ωB97M-V//ωB97X-D3(BJ) run on the gas-phase dissociative electron attachment e⁻ + SiFClBr2 → SiFClBr⁻ + Br (remark: not checked against measurements) finished: thermochemical threshold energy at 0 K = 0.97 eV
PBEsol on rescaled r2SCAN geometries run on RhAl (Pm-3m), free-standing 0.63 nm thick (110) film, 3 atomic layers, with 8 Cl atoms/nm² adsorbed in an ordered layer on the top face, 300 K, current along [1-10] (remark: not checked against measurements; the adsorbed atoms are so close that they probably repel and overlap) finished: ballistic conductance per width = 3.15 G₀/nm, ballistic conductance per cross-sectional area = 0.388 ×10¹⁵ S/m², ratio to the bulk's ballistic conductance per area = 0.917, ratio to the bulk's conductivity (at the same constant relaxation time) = 0.437, ratio to the clean film's ballistic conductance (along the same crystal direction) = 0.577
r2SCAN+rVV10 with spin–orbit coupling run on adjacent S vacancies on opposite sides of the layer in free-standing monolayer 1T-ZrS₂ (remark: a shallow level, mostly set by the cell's size; depends on the cell's size; such values missed their lab check) finished: transition level above valence band (+2/+1) = 0.97 eV, transition level below conduction band (+2/+1) = 0.53 eV, transition level relative to the vacuum level (+2/+1) = -5.79 eV
transition-state theory on r2SCAN+rVV10 run on bare C54-phase TiSi₂(001), reaction Hf(NMe2)4 → C8H23HfN4* + H* (by C-H scission; Hf(NMe2)4 = tetrakis(dimethylamido)hafnium) at a full inhibitor layer of 3-hexyne (bound by hexyne → C6H9* + H*; 2.6 per nm²), less one molecule per cell,, 1.57 nm² cell, gas at 10 Pa (remark: not checked against measurements; assumes that the H is carried off; from a constrained structure, not a true saddle; the slab has a lower form; with estimated vibrations) finished: log10 of the net rate per site in s⁻¹, ignoring competing reactions (150 °C) = -2.8, log10 of the net rate per site in s⁻¹, ignoring competing reactions (250 °C) = -1.9, log10 of the net rate per site in s⁻¹, ignoring competing reactions (350 °C) = -2.7
r2SCAN+rVV10 run on charge-compensated Li-doped tetragonal ZrO₂ (P42/nmc) with Li on 6.25% of cation sites and vacancies on 4.69% of O sites, stress-free, one quasi-random Zr30Li2O61 cell finished: mean Born effective charge of Li = 1.15 e, mean Born effective charge of Zr = 5.35 e, mean Born effective charge of O = -2.67 e
transition-state theory on r2SCAN+rVV10 run on a-Si₃N₄ surface bearing 4.3 NH₂ groups and 4.3 NH groups per nm², reaction N-H* + Ru(EtCp)2 → N-Ru(EtCp)* + EtCpH (Ru(EtCp)2 = bis(ethylcyclopentadienyl)ruthenium) at a full inhibitor layer of methanesulfonic acid (bound by MeSO3H + NH2* → CH3SO3* + NH3; 3.4 per nm²), less one molecule per cell,, 1.16 nm² cell, gas at 10 Pa (remark: not checked against measurements; its edge-sharing tetrahedra may be unusually reactive; one patch of a glass that a learned potential made; the separated products may be too high; the slab has a lower form; with estimated vibrations) finished: Arrhenius activation energy of desorption of the gaseous product (250 °C) = 1.09 eV, log10 of the prefactor of desorption of the gaseous product in s⁻¹ (250 °C) = 18.4, log10 of the rate constant of desorption of the gaseous product in s⁻¹ (250 °C) = 7.9
rev-vdW-DF2 run on reaction MoF₆* + Al* → MoF₅* + AlF* on the Mo(111) surface (remark: further bonds break past the saddle) finished: Mo-F distance in the transition state (breaking bond) = 2.18 Å, F-Al distance in the transition state (forming bond) = 2.54 Å, magnitude of the transition state's imaginary frequency (rigid slab) = 62 cm-1, net Bader charge on the adsorbate in the transition state = -1.04 e, zero-point correction to the forward barrier = 0.02 eV
scalar-relativistic Hartree-Fock run on an isolated pair of neutral N and Re atoms, lowest electronic state found, relative to the separate atoms (remark: not checked against measurements) finished: interaction energy (0.5 Å apart) = 786.3 eV, interaction energy (0.6 Å apart) = 434.5 eV, interaction energy (0.7 Å apart) = 245.6 eV